When SnPbSSe (Pm, no. 6) (-1.5% uniaxial strain along [010]) is calculated with LDA, the strain energy is 0.930 meV per atom and the stress along the uniaxial loading direction (positive for tension) is -0.797 GPa.
We ran EAM (force field) on Ta₂MoCo₉ (R3̄m, no. 166) (-1.6% uniaxial strain along [0001]) and found that its strain energy is 2.547 meV per atom and its stress along the uniaxial loading direction (positive for tension) is -4.135 GPa.
We ran rev-vdW-DF2 on GeBi₃SbTe₇ (P3m1, no. 156) (-2.4% uniaxial strain along [11-20]) and found that its strain energy is 3.201 meV per atom and its stress along the uniaxial loading direction (positive for tension) is -1.294 GPa.
We ran SevenNet-l3i5 (machine-learned potential) on NaLaVO₄ (I4mm, no. 107) (+3.6% shear strain between [001] and [100]) and found that its strain energy is 2.482 meV per atom and its shear stress is 1.686 GPa.
We ran PBE on ScInN₂ (P3m1, no. 156) (+1.2% biaxial strain in the (0001) plane) and found that its strain energy is 2.694 meV per atom and its mean in-plane stress σ_∥ (positive = tensile) is 2.388 GPa.
When YAlO3 (R-3c) (+0.5% uniaxial strain along [0001]) is calculated with PET-OMat-S (machine-learned potential), the strain energy is 0.271 meV per atom and the stress along the uniaxial loading direction (positive for tension) is 1.621 GPa.
We ran PBE on Co₃Ni₂Si₁₀ (Immm, no. 71) (-1% biaxial strain in the (100) plane) and found that its strain energy is 2.862 meV per atom and its mean in-plane stress σ_∥ (positive = tensile) is -3.281 GPa.
We ran PET-MAD-S 1.6 (machine-learned potential) on Ba3Zr2S7 (I4/mmm) (-1.6% biaxial strain in the (001) plane) and found that its strain energy is 6.271 meV per atom and its mean in-plane stress σ_∥ (positive = tensile) is -2.415 GPa.
We ran rigid-ion Morse (force field) on ZrTiO4 (I-4m2) (+1.6% biaxial strain in the (001) plane) and found that its strain energy is 8.225 meV per atom and its mean in-plane stress σ_∥ (positive = tensile) is 6.222 GPa.
We ran MACE-MPA-0+D3(BJ) (machine-learned potential) on platinum(IV) sulfide (PtS₂) (P3̄m1, no. 164) (+2% uniaxial strain along [1-100]) (remark: doubtful: it relaxed to a cell whose proportions differ from the given one's by over 8%) and found that its strain energy is 2.991 meV per atom and its stress along the uniaxial loading direction (positive for tension) is 2.707 GPa.
We ran MACE-MPA-0 (machine-learned potential) on HfTi2NbSi4 (Pmmm) (+2.4% biaxial strain in the (001) plane) and found that its strain energy is 6.096 meV per atom and its mean in-plane stress σ_∥ (positive = tensile) is 2.705 GPa.
When ZnSnO3 (C2/m) (+4.5% uniaxial strain along [001]) is calculated with PBE, the strain energy is 8.385 meV per atom and the stress along the uniaxial loading direction (positive for tension) is 4.929 GPa.
When K2PtBr4 (P4/mmm) (+0.8% biaxial strain in the (001) plane) is calculated with PBE, the strain energy is 0.286 meV per atom and the mean in-plane stress σ_∥ (positive = tensile) is 0.192 GPa.
When LuSi₂NbO₈ (I4̄m2, no. 119) (+3.6% biaxial strain in the (100) plane, other dimensions held) is calculated with PBEsol, the strain energy is 44.40 meV per atom and the mean in-plane stress σ_∥ (positive = tensile) is 17.27 GPa.
We ran PET-OMAD-S (machine-learned potential) on MoSi2-type OsAl₂ (-0.8% biaxial strain in the (001) plane) and found that its strain energy is 1.850 meV per atom and its mean in-plane stress σ_∥ (positive = tensile) is -2.709 GPa.
When WMoSTe₃ (P3m1, no. 156) (+3.6% shear strain between [11-20] and [0001]) is calculated with rVV10, the strain energy is 1.476 meV per atom and the shear stress is 0.518 GPa.
When Ba₂ZrTiO₆ (P4/mmm, no. 123) (-1% uniaxial strain along [001]) is calculated with PET-MAD-S 1.6+D3(BJ) (machine-learned potential), the strain energy is 1.224 meV per atom and the stress along the uniaxial loading direction (positive for tension) is -2.912 GPa.
When β-Y2Si2O7 (C2/m) (-3% biaxial strain in the (100) plane) is calculated with r2SCAN, the strain energy is 15.36 meV per atom and the mean in-plane stress σ_∥ (positive = tensile) is -6.052 GPa.
When WMoO₆ (Imma, no. 74) (-0.5% biaxial strain in the (100) plane) is calculated with PET-OMAD-S (machine-learned potential), the strain energy is 0.838 meV per atom and the mean in-plane stress σ_∥ (positive = tensile) is -1.993 GPa.
When cubic Sr₂ZnMoO₆ (-3% biaxial strain in the (110) plane) is calculated with PET-MAD-S 1.6 (machine-learned potential), the strain energy is 20.38 meV per atom and the mean in-plane stress σ_∥ (positive = tensile) is -9.194 GPa.
We ran PBE on CdHgZnS₃ (P3m1, no. 156) (+2% biaxial strain in the (0001) plane) and found that its strain energy is 5.322 meV per atom and its mean in-plane stress σ_∥ (positive = tensile) is 1.860 GPa.
We ran PBEsol on In₂AlAs₃ (I4̄m2, no. 119) (-1% uniaxial strain along [110]) and found that its strain energy is 0.452 meV per atom and its stress along the uniaxial loading direction (positive for tension) is -0.536 GPa.
When a two-dimensional (2D) nanosheet of WMoSe₄ (-2.4% biaxial strain in its plane) is calculated with Stillinger-Weber (force field), the strain energy is 17.37 meV per atom and the mean in-plane 2D stress (positive = tensile) is -3.860 N/m.
When a two-dimensional (2D) nanosheet of SnGeSb₄Te₈ (+4% biaxial strain in its plane) is calculated with LDA, the strain energy is 23.88 meV per atom and the mean in-plane 2D stress (positive = tensile) is 3.921 N/m.
We ran optB88-vdW on Na2O (Fm-3m) (+4.5% shear strain between [001] and [110]) and found that its strain energy is 3.142 meV per atom and its shear stress is 1.458 GPa.
When TlAlSSe (R3m, no. 160) (+0.75% biaxial strain in the (0001) plane) is calculated with optB88-vdW, the strain energy is 0.932 meV per atom and the mean in-plane stress σ_∥ (positive = tensile) is 0.847 GPa.
When NaBeSb (P63/mmc) (-1.6% biaxial strain in the (0001) plane) is calculated with SevenNet-0+D3(BJ) (machine-learned potential), the strain energy is 4.990 meV per atom and the mean in-plane stress σ_∥ (positive = tensile) is -2.291 GPa.
When CdHgMg2Se4 (Pmm2) (+1.5% shear strain between [010] and [100]) is calculated with RPBE, the strain energy is 0.193 meV per atom and the shear stress is 0.140 GPa.
We ran PET-OMat-S (machine-learned potential) on Heusler FeCo2In (Fm-3m) (+3% biaxial strain in the (001) plane) and found that its strain energy is 11.40 meV per atom and its mean in-plane stress σ_∥ (positive = tensile) is 4.735 GPa.
When NaLaScNbO₆ (C2/m, no. 12) (+3% uniaxial strain along [100], other dimensions held) is calculated with PET-OMAD-S+D3(BJ) (machine-learned potential), the strain energy is 8.215 meV per atom and the stress along the uniaxial loading direction (positive for tension) is 6.670 GPa.
When TaMoS₄ (C2/m, no. 12) (+1.5% uniaxial strain along [010]) is calculated with PBE+D3(BJ), the strain energy is 2.227 meV per atom and the stress along the uniaxial loading direction (positive for tension) is 2.784 GPa.
When wurtzite zinc(II) oxide (+1.5% uniaxial strain along [11-20], other dimensions held) is calculated with PBEsol, the strain energy is 1.635 meV per atom and the stress along the uniaxial loading direction (positive for tension) is 2.989 GPa.